Computed values

RPBE predicts that Ti at the Σ11 (113)[1-10] symmetric tilt grain boundary in fcc Cu (one solute atom per 0.85 nm²) (remark: the same calculation in r2SCAN missed its lab check) has a segregation energy at the most stable site, relative to a substitutional site in bulk Cu (negative = favorable segregation) of -0.14 eV.
DFT (r2SCAN) gives Ag segregant at the N-terminated Cu(111)/TiN(111) coincidence interface (1 solute per 0.66 nm², 4:3 surface unit cell match, twist angle 30°, TiN strain -2.4% and -2.4%) (remark: not checked against measurements; an idealized interface, with no sites tried inside the TiN) a segregation energy at the most stable site, relative to a substitutional site in bulk Cu (negative = favorable segregation) of -0.01 eV.
DFT (r2SCAN) predicts that interfacial Al in the Cu(111)/Ta-TaN(0001) coincidence interface (Ta-terminated TaN, WC structure type) (1 solute per 0.66 nm², 4:3 surface unit cell match, twist angle 30°, TaN strain -0.6% and -0.6%) (remark: not checked against measurements; an idealized interface, with no sites tried inside the TaN) has a segregation energy at the most stable site, relative to a substitutional site in bulk Cu (negative = favorable segregation) of -0.18 eV.
DFT (r2SCAN) gives Mn segregant at the O-terminated Cu(111)/SiO2(0001) coincidence interface (SiO2 as α-quartz) (most compressed Cu site substituted (one solute per 0.66 nm²), 4:1 commensurate cells, misorientation 0°, SiO2 strains 2.8% and 2.8%) (remark: not checked against measurements; an idealized interface, with no sites tried inside the SiO2) a segregation energy relative to a substitutional site in bulk Cu (negative = favorable segregation) of -0.04 eV.